First-principles data

LuWN3 (R3c, No. 161) was studied in r²SCAN, where its ΔHf equals -1.14 eV per atom.
Within GGA-PBEsol, SrCuSi (P4/nmm, No. 129) is found to have a ΔHf of -0.36 eV per atom.
Cu2ZnSnSe2S2 (P-421m) (2 + 2 superlattice) was studied in PET-OMAD-S (machine-learned potential), where its ΔHf equals -0.42 eV per atom.
Within r²SCAN, Ta3MoSi2 (Cmmm) is found to have a ΔHf of -0.24 eV per atom.
Within rSCAN, In2Sb (P6_3/mmc, No. 194) is found to have a ΔHf of 0.01 eV per atom.
Within PET-OMat-S (machine-learned potential), MgLa2Ag (Fm-3m, No. 225) is found to have a ΔHf of -0.15 eV per atom.
Within GGA-PBEsol, NbMo4Pt2Cu (P-4m2, No. 115) is found to have a ΔHf of -0.13 eV per atom.
Within SCAN, RuCuNiAl3 (P3m1, No. 156) is found to have a ΔHf of -0.67 eV per atom.
YGaCO (P6_3mc, No. 186) was studied in HSE, where its ΔHf equals -1.45 eV per atom.
Cd4SbAsBr2 (I-4, No. 82) was studied in r2SCAN+SOC (remark: doubtful: it includes the strain energy of another functional's geometry), where its ΔHf equals -0.49 eV per atom.
ordered Ga0.5Al0.5Sb (P2_1/m, No. 11) was studied in GGA-PBEsol, where its ΔHf equals -0.01 eV per atom.
Within HSE, Cu2CaGeS2Te2 (Fmm2, No. 42) is found to have a ΔHf of -0.70 eV per atom.
Within MS-PBEl, W4Rh (I4/m, No. 87) (remark: doubtful: it includes the strain energy of another functional's geometry) is found to have a ΔHf of 0.15 eV per atom.
K2RbYI6 (R3) was studied in r²SCAN, where its ΔHf equals -1.82 eV per atom.
Br4I3Cl (Imm2, No. 44) was studied in PET-OMAD-S+D3(BJ) (machine-learned potential), where its ΔHf equals -0.46 eV per atom.
Within BEEF-vdW, Ag4Co (I4/m, No. 87) is found to have a ΔHf of 0.26 eV per atom.
Sr2YAgSe4 (P2/m, No. 10) was studied in GGA-PBEsol, where its ΔHf equals -1.58 eV per atom.
Within GGA-PBEsol, Ba2SbO6 (Fm-3m) is found to have a ΔHf of -1.60 eV per atom.
Ga6N5As (P31m, No. 157) was studied in r2SCAN+D3(BJ), where its ΔHf equals -0.50 eV per atom.
PtAu2Zn (P4mm) was studied in GGA-PBEsol, where its ΔHf equals -0.22 eV per atom.
Ti4TaAg3 (P4/mmm, No. 123) was studied in AM05, where its ΔHf equals 0.04 eV per atom.
Ru2CO (R3m) was studied in LDA, where its ΔHf equals 0.07 eV per atom.
AuSnAs (P3m1, No. 156) was studied in RPA@r2SCAN, where its ΔHf equals 0.02 eV per atom.
Within r2SCAN+D3(BJ), MgHgZnS3 (Cm, No. 8) is found to have a ΔHf of -0.99 eV per atom.